compound	space group	case	theory	remark	mean electron effective mass [m_e]
Ag3BrI2	Imm2	-	r2SCAN+D4	-	0.21
Ba2SiSeS4	Cm, #8	-	GGA-PBEsol	doubtful	1.01
LaH2I	P-3m1, #164	two-dimensional crystal, 2 layers	rVV10	-	1.30
Cs3AgF4	Immm, #71	-	WC	-	0.63
AgAuCl4	C2/c	sheet, 1 layer	r2SCAN+D3(BJ)	-	2.32
YScTa2Ir4P4	Pm	-	GGA-PBEsol	-	0.23
Li2ScSbS4	P2/m, #10	-	GGA-PBEsol	-	0.68
Hf2SnS6	P-31m	-	GLLB-SC	-	0.56